Calculations on HLuOSe (space group P2₁/m) with HSE06 hybrid DFT yield an E_form of -2.1 eV per atom.

Calculations on lead substituting for calcium (Pb_Ca) in cubic CaO₃Si perovskite (Pb doping level: 12.5%) with HISS+SOC yield a calculated width of the largest electronic gap close to E_F of 6.596 eV and a calculated energy gap between occupied and unoccupied states of 6.596 eV.

Calculations on Co₃Fe₃Pt₂ (space group Fmmm) with DFT (PBEsol) yield a theoretical density of 12.66 g/cc, an average nearest-neighbour interatomic distance of 2.571 Å, a cell length a of 7.253 Å, a b of 7.290 Å, a lattice parameter c of 7.291 Å and a mean nearest-neighbour (NN) distance of platinum for a coordination number of 12 of 2.573 Å.

With DFT (PBEsol), we obtain for a CuRu₃Ta₂Ti₂(11-20) slab (space group R3m) (8.7 Å thick) a vacuum work function of 4.5 eV.